TaMo3C4 (Pm-3m, no. 221), constrained to the TaV3C4 lattice; PBEsol (remark: doubtful); average DOS within approximately ±0.2 eV of the Fermi level: 0.498 states/eV per atom
Au2GaSn2Sb (P-4m2, no. 115); PBEsol; E_f: -0.11 eV per atom